DFT results

Re2MoO9 in Cmmm, No. 65 was studied in LAK (remark: doubtful), where its density of electronic states g(E) within roughly 0.4 eV on either side of the Fermi level equals 0.287 states/eV per atom.

Within HSE06 hybrid DFT, In3P2Sb in Imm2, No. 44 is found to have a calculated Eg^dir of 0.485 eV.

monoclinic lithium carbonate(0 0 1) (11.2 Å thin film) was studied in DFT (PBE), where its valence band maximum below the vacuum level equals 6.1 eV.

As measured, Sb2Se3 (Pnma) has an electron affinity of 4.15 eV. Within r2SCAN meta-GGA, a sheet of Sb2Se3 in Pnma (1 layer) is found to have an electron affinity of 4.3 eV.